Computed values

Task: estimate the r²SCAN result for MnFeSn (Cmcm) (remark: metallic, and in good metals electrons carry most of the heat).
Answer: K/G 1.82, vl 4.66 km/s, speed of sound (transverse waves) 2.62 km/s, Debye-averaged speed of sound 2.92 km/s, characteristic Debye temperature Θ 345 K and minimal lattice thermal conductivity (k_min) 0.87 W m-1 K-1